First-principles data

r²SCAN+rVV10 run on sodium tin selenide NaSn₂Se₃ (C2/m), (111) facet finished: surface energy = 0.4 J/m2